Calculated properties

At the LAK on r2SCAN geometries level, a Ga atom (bonded to 4 O; 3.24 Å from the defect) at an O vacancy (charge +2; the missing O was bonded to 1 In and 2 Zn; nearest metals In at 2.3 Å, Zn at 2.5 Å, Zn at 2.8 Å, Ga at 3.2 Å and Ga at 3.4 Å) in amorphous InGaZnO4 of low density (4.75 g/cm³) (remark: such values missed their lab check; a learned potential made the glass) shows a ⁷¹Ga C_Q of 22.7 MHz.